At the r²SCAN ΔSCF on r²SCAN+rVV10 geometries level, a C atom (in C5H13O2Si; bonded to 3 H and O; one of 2 alike) of the adsorbed product of the step O-H* + Si(nPr)(OMe)3 → O-Si(nPr)(OMe)2* + MeOH on (101) surface of α-cristobalite SiO2 with a single-silanol density of 4.9 nm⁻² (θ = 0.61 nm⁻²) (remark: not checked against measurements; the product may have lower forms) shows a core-level C 1s binding-energy shift (relative to C bonded to 3 H and O in gaseous Si(nPr)(OMe)3) of 0.00 eV, an initial-state part of the C 1s shift (relative to C bonded to 3 H and O in gaseous Si(nPr)(OMe)3) of 0.68 eV and a final-state (screening) part of the C 1s shift (relative to C bonded to 3 H and O in gaseous Si(nPr)(OMe)3) of -0.68 eV.
According to r²SCAN+rVV10//rev-vdW-DF2, O adsorbed on the Al-terminated γ-TiAl(110) surface (remark: the same calculation in rev-vdW-DF2 missed its lab check; the slab's lower magnetic state isn't used) has a formation energy (against H2O(g) and H2(g)) of -2.08 eV.
According to RPBE//rev-vdW-DF2, the elementary step BN(CH3)2* + * → N(CH3)2* + B* on Mo(111) has an activation barrier from the adsorbed reactant of 0.99 eV.
According to DD-PBE0, oxygen interstitial defect in a-In-Ga-O, In/Ga = 1/1 (at a site where it rests at charge 0 as a peroxide ion, with O bonded to Ga at 1.93 Å, and O bonded to Ga at 1.87 Å, Ga at 1.91 Å) (remark: a learned potential made the glass; not checked against measurements, and a related check on crystals missed; one site in one model) has a transition level below conduction band (0/-2) of 1.37 eV and a transition level above valence band (0/-2) of 2.20 eV.
According to r²SCAN on HSE06 geometries, the point defect V(Si) in HfSiO4 [I41/amd] (charge 0, spin 1, about C1 symmetry, nucleus: Hf with 8 O at 2.01 to 2.39 Å, 3.32 Å from the atom with the most spin) (remark: a lower, rearranged state exists; the state is in doubt; the isotropic part lacks core polarization) has an isotropic ¹⁷⁷Hf hyperfine coupling a of 5.40 MHz and an axial ¹⁷⁷Hf hyperfine coupling b (A∥ = a + 2b) of 1.45 MHz.
At the LC-ωPBE-D3(BJ)/SMD//B3LYP-D4 with no outer waters and a literature proton hydration energy level, the aqueous equilibrium C4H6NO4⁻ ⇌ C4H5NO4²⁻ + H⁺ (ligand, in any protonation state: L-aspartate) (remark: the same calculation in ωB97M-V/SMD missed its lab check; the method's mean absolute error on like measurements is 3.8 log units) shows a pKa at 25 °C of 14.8.
At the HISS level, near-interface Ge_In plus H in an a-HfO2/a-In3GaZn2O8 stack (3.3 angstroms inside the In3GaZn2O8 (amorphous) from interface 1) (remark: one site in one model; not checked against measurements) shows a binding energy (positive if bound) relative to a free H atom (charge +1 before and after) of 1.54 eV and a binding energy (positive if bound) relative to a free H atom (Fermi level at the CBM of amorphous In3GaZn2O8) of 2.55 eV.
At the PBE0-D3(BJ)//ωB97X-D3(BJ) level, the gas-phase reaction NH3 + cyclo[CH2SiH2CH2SiH2] → CH3SiH2CH2SiH2NH2 (second reactant: a molecular model of a carbosilane ring of two Si; surface modeled: a low-k organosilicate) (remark: not checked against measurements) shows an activation enthalpy at 298 K (from separated reactants, singlet path) of 121.7 kJ/mol.
According to RPBE//rev-vdW-DF2, SiClF3* dissociation into SiClF2* and F* on the Si-terminated C49-TiSi2(021) surface (a < c < b) (remark: DFT didn't follow the whole path) has an energy of the transition state relative to the gas-phase reactant of 0.97 eV.
According to r²SCAN on r²SCAN+rVV10 geometries, reacted CO2 (turned into CHO3 (with OH from the slab, on In and Zn)) on amorphous InGaZnO4 with 6.9 OH groups/nm² (θ = 0.86 nm⁻²) (remark: one small patch, and a learned potential made the glass; the surface is metastable, as it has a lower form; other products may be lower) has a shift of the vacuum level by the adsorbate (relative to the adsorbate-free surface) of 0.29 eV.
At the r²SCAN with HSE06 band edges + a hydrogenic model with r²SCAN's band mass level, the point defect Al(Si) in β-SiC (dopant-favourable growth limit, (Δμ_Al, Δμ_Si) = (-0.38, -0.59) eV with respect to the elements) (remark: not checked against measurements) shows a formation energy with Fermi level at valence band top (charge 0) of 2.06 eV.
At the rev-vdW-DF2 level, the reaction Al(CH3CH(CH2)CH3)(CH2CHCH2)* → Al(CH3CH(CH2)CH3)* + CH2CHCH2* on Al/Ir-terminated IrAl(110) shows a Al-C distance in the transition state (breaking bond) of 3.00 Å, a magnitude of the transition state's imaginary frequency (rigid slab) of 116 cm-1, a net Bader charge on the adsorbate in the transition state of 0.53 e and a zero-point correction to the forward barrier of -0.01 eV.
At the RPBE//rev-vdW-DF2 level, the reaction Cu(hfac)(vtms)* → Cu(vtms)* + hfac* on Al-terminated θ-CuAl2(001) precovered with 5.5 CH3 per nm² (1.83 nm² cell, hfac: hexafluoroacetylacetonate, vtms: vinyltrimethylsilane, SiC5H12) (remark: the surface itself rearranges; the layer rearranges into a higher form than its reference, and a lower one may exist; it may split as it lands; the reactant is unbound in this method, so this means little) shows an activation barrier from the adsorbed reactant of 0.03 eV.
At the LAK + Landauer transport level, Ta at the (11-21)[1-100] symmetric tilt grain boundary in hcp Ru (substituting for Ru, 2.39 solute atoms per nm²) (remark: the same calculation in r2SCAN missed its lab check on pure metals' clean boundaries; may not be converged) shows a specific resistance added to the clean boundary's of 0.108 fΩ m², a specific resistance of 0.506 fΩ m², a mean electron reflection probability of 44.3 % and a Landauer conductance per area of 0.8750 ×10¹⁵ S/m².
At the PBEsol level, Ba2N [R-3m] (remark: without dispersion, so weakly bound layers or chains may lie too far apart) shows a lattice constant a (hexagonal axes) of 3.924 Å and a lattice constant c (hexagonal axes) of 22.471 Å.
According to LAK, an O vacancy in a stack of amorphous Al2O3 between Mo(110) electrodes (3.7 Å from the electrode's outer plane at interface 1, in the amorphous Al2O3, at a site bonded to 3 Al, 8.9×10¹³ per cm²) (remark: one site in one model; includes a wider rearrangement of the stack; not checked against measurements) has a formation energy at the electrode's Fermi level (against O2 molecules) of 6.83 eV, a scavenging energy to move this site's O into the electrode (negative if favourable) (between the electrode's inner atoms) of 6.16 eV and an energy to move this site's O to the nearer interface (negative if favourable) of 2.44 eV.